Computed values

Q: What does r2SCAN+rVV10 give for the reaction InCH3(g) → InCH3* (adsorption of a growth species) on clean GaN(0001) surface with gallium adatoms in a (2×2) arrangement (1.05 nm² cell) (remark: not checked against measurements)?
A: The E_ads (negative for exothermic adsorption) is -2.59 eV.

Q: What does r2SCAN+rVV10//rev-vdW-DF2 give for W(OH)Cl4* dissociation into WCl4* and OH* on W(110) (remark: this method puts whole depositions too far uphill)?
A: The reaction energy for separately adsorbed reactants and products is -0.63 eV.

Q: What does PBE0-D3(BJ) give for gaseous Zn(tBu)2?
A: The interatomic distance between the central zinc atom and the carbon atom of the ligand is 1.967 Å, the intrinsic atomic orbital partial charge on the central zinc is 1.10 e and the atoms-in-molecules (AIM) charge of the central Zn atom is 0.78 e.

Task: estimate the r2SCAN-D4//ωB97X-D3(BJ) result for the gas-phase dissociative electron attachment e⁻ + HfCl4(AsH3) → HfCl3(AsH3)⁻ + Cl (remark: not checked against measurements; a ground state's spin is unsure).
Answer: thermochemical threshold Eth(0 K) 4.15 eV

Task: estimate the DFT (r2SCAN) result for an O atom (bonded to 3 Ga; 3.73 Å from the defect) at an O vacancy (charge +2; the missing O was bonded to 3 Ga; nearest metals Ga at 2.0 Å, Ga at 2.1 Å, Ga at 2.7 Å, Ga at 3.0 Å and Ga at 3.0 Å) in amorphous Ga2O3 (remark: such values missed their lab check; a learned potential made the glass).
Answer: ¹⁷O quadrupole coupling C_Q (eQV_zz/h) -5.46 MHz and quadrupolar asymmetry parameter ηQ 0.88

Q: What does hybrid DFT (HSE06) give for Al_Si in alpha-quartz SiO2 (P3221) (charge +1, spin 1, about C2 symmetry, nucleus: Si with 4 O at 1.60 to 1.63 Å, 3.87 Å from the atom with the most spin, mean of 2 alike) (remark: HSE06, which gave the structure, may spread the hole too far)?
A: The net unpaired spin inside the atomic Voronoi polyhedron is -0.001 electrons, the l = 1 component of the spin population in the atom's PAW sphere is -0.001 electrons and the Nd↑ − Nd↓ in the atom's PAW sphere is 0.001 electrons.

Task: estimate the B3LYP-D4/C-PCM result for SiH2(SiH3)-SiH3 + HF + AcOH (aqueous Si–Si cleavage, Si cluster model) (3 further explicit waters, etchant at 1 mol/L, its parts already together, associative path) (remark: this method missed its lab check).
Answer: Gibbs free energy increase at 25 °C between the two points that define the ωB97M-V barrier 123.6 kJ/mol

Task: estimate the DFT (r2SCAN) result for B on Ga's site in zinc-blende GaAs (F-43m) (neutral).
Answer: B–As interatomic distance (4 closest As neighbours) 2.17 Å and radial force constant kr between B and each of its 4 nearest As neighbours 4.3 eV/Å²

Q: What does harmonic transition-state theory on RPBE//rev-vdW-DF2 give for Sc(C2H5)Br2(ads) → Sc(C2H4)Br2(ads) + H(ads) on Al3Sc(111) with mixed Al/Sc termination (remark: the barrier may be too low, as DFT didn't follow the whole path)?
A: The log10 of the forward rate coefficient in s⁻¹ at 200 °C is 5.8, the log10 of the forward rate coefficient in s⁻¹ at 300 °C is 7.1, the log10 of the forward rate coefficient in s⁻¹ at 400 °C is 8.0 and the log10 of the site-normalized backward rate constant in s⁻¹ at unit coverages, 300 °C is 9.2.

Q: What does a collision-limit estimate on ωB97M(2)//PBE0-D3(BJ) give for the gas-phase reaction ZnMe(OSiH3) → Zn(OSiH3) + Me (remark: not checked against measurements)?
A: The upper-bound log10 k(p→∞) at 200 °C, with k in s⁻¹ is -18.3, the upper-bound log10 k(p→∞) at 300 °C, with k in s⁻¹ is -12.0 and the upper-bound log10 k(p→∞) at 400 °C, with k in s⁻¹ is -7.6.

Task: estimate the r2SCAN + transition-state theory with a kT/h prefactor result for a regular O atom near the interface of HfO2/SiO2 on Si(001) (2.2 Å into the amorphous SiO2 from interface 4, the lower (001) face of Si against SiO2, total charge +1, reaction: H in a bond of the channel → H on the interface's O) (remark: one path at one site in one model; not checked against measurements).
Answer: order of magnitude, log10(k/s⁻¹), of the forward rate with zero-point vibrational energy correction at 125 °C -0.1, order of magnitude, log10(k/s⁻¹), of the forward rate with zero-point vibrational energy correction at 400 °C 5.5, log10(k_rev/s⁻¹) with zero-point energy correction at 125 °C 1.3 and log10(k_rev/s⁻¹) with zero-point energy correction at 400 °C 6.3

Task: estimate the ωB97M-V//ωB97X-D3(BJ) result for the electron-impact fragmentation of MnBr(CO)4 gas into the cation Mn(CO)4⁺ and the atomic anion Br⁻ (remark: not checked against measurements; far from the other functionals; a ground state's spin is unsure).
Answer: thermochemical threshold Eth(0 K) 6.68 eV

Task: estimate the LAK + a wind-force scattering model result for the jump of one host Al atom into a neighboring Al vacancy in Al6Re (Cmcm) (2.66 Å jump with fractional vector 0.35, 0, 0, from the 8e Al site to an equivalent one) (remark: the same calculation in r2SCAN missed its lab check; its sign is often wrong in transition metals).
Answer: electron-wind coefficient K = Z*_wind ρ for current along the jump (negative for a push along the electron flow) 72 μΩ·cm

Q: What does ωB97M-V//ωB97X-D3(BJ) give for the dissociation of ICl2⁻ into ICl⁻ and Cl in the gas phase (remark: not checked against measurements)?
A: The D(0 K) is 2.81 eV.

Task: estimate the r2SCAN on HSE06 geometries result for Os_i in c-Si (charge +1, spin 1/2, about D2d symmetry, nucleus: Si with 4 Si at 2.35 Å, 5.95 Å from the atom with the most spin, mean of 4 alike) (remark: sensitive to the k-mesh).
Answer: net unpaired spin inside the atomic Voronoi polyhedron 0.009 electrons

Task: estimate the RPBE result for Zr at the coincidence interface of Cu(111) with N-terminated TiN(111) (one solute atom per 0.66 nm², matched at 4:3 surface cells, rotated by 30°, TiN strained by -2.4% and -2.4%) (remark: not checked against measurements; an idealized interface, with no sites tried inside the TiN; the two sides sheared, so it depends on the coverage).
Answer: minimum segregation energy over all sites, relative to a substitutional site in bulk Cu (negative if bound) -2.78 eV

Task: estimate the PBEsol ΔSCF on r2SCAN+rVV10 geometries result for a C atom (in C5H5; bonded to H and 2 C, and to In of the surface) of reacted MgCp2 (split into C5H5Mg (on O and Zn) and C5H5 (on In)) on InGaZnO4 (amorphous, bare surface) (coverage 0.86 per nm²) (remark: not checked against measurements; one small patch, and a learned potential made the glass; other products may be lower).
Answer: C 1s CLS (zero at C attached to H, 2 C and Mg in gas-phase Mg(Cp)2) -0.18 eV

Q: What does ωB97M-V/SMD//B3LYP-D4 with 12 explicit outer waters give for the aqueous [Ir(NO3)(H2O)5]²⁺ ion (octahedral, singlet, ligand bound by 1 O; ligand, in any protonation state: nitrate)?
A: The total charge on the outer waters from IAO population analysis is 0.75 e.

Task: estimate the ωB97X-D3(BJ) result for the gas-phase ligand exchange WH2Cp2 + AlH3 → WH3Cp + AlH2Cp (remark: a ground state's spin is unsure).
Answer: r(W–H) for the bond formed in the first product 1.74 Å, Mayer bond index for the W-H bond formed in the first product 0.94 and Hirshfeld stockholder charge on the first product's tungsten atom 0.27 e

Task: estimate the optB88-vdW on rev-vdW-DF2 geometries result for an ordered monolayer of the phosphonic acid C4H11O3P (R-PO(OH)2 → RPO3* + H2, R = butyl) on bare Co(0001) (3.17 molecules per nm², 1 per cell) (remark: not checked against measurements; noisy by about 0.05 eV).
Answer: substrate workfunction (WF) before SAM deposition 5.23 eV

Q: What does r2SCAN-D4/SMD//B3LYP-D4 with no outer waters give for the aqueous conversion of [InF(H2O)5]²⁺ (octahedral, singlet) to [InF(H2O)7]²⁺ (dodecahedral, singlet) (balanced by liquid water) (remark: not checked against measurements)?
A: The ΔG⦵ at 25 °C is 26.7 kJ/mol.

Q: What does DFT (r2SCAN) give for an In atom (bonded to 5 O and 1 H; to 5 O without the defect; 1.95 Å from the defect) at an O vacancy holding one H (charge +1; as H on metal; the missing O was bonded to 1 In and 2 Zn; nearest metals Zn at 1.8 Å, In at 2.0 Å, Zn at 2.8 Å, Zn at 2.9 Å and Zn at 3.0 Å) in amorphous In-Ga-Zn oxide (In:Ga:Zn = 1:1:2) (remark: such values missed their lab check, which had only other elements; a learned potential made the glass)?
A: The ¹¹⁵In quadrupole coupling C_Q (eQV_zz/h) is 252 MHz and the quadrupolar asymmetry parameter ηQ is 0.27.

Task: estimate the scalar-relativistic LDA result for the phosphorus–platinum neutral-atom pair in isolation (lowest electronic state found, relative to the separate atoms) (remark: not checked against measurements).
Answer: interaction potential at an internuclear distance of 0.6 Å 907.8 eV, interaction potential at an internuclear distance of 0.7 Å 536.0 eV, interaction potential at an internuclear distance of 0.8 Å 326.3 eV and interaction potential at an internuclear distance of 0.9 Å 199.3 eV

Task: estimate the rev-vdW-DF2 result for N(CH3)2 adsorbed on Cu(111).
Answer: net Bader charge of the adsorbate -0.39 e, ΔΦ upon adsorption (1 adsorbate per 0.9 nm²) -0.61 eV and highest-frequency harmonic mode of the adsorbate 2926 1/cm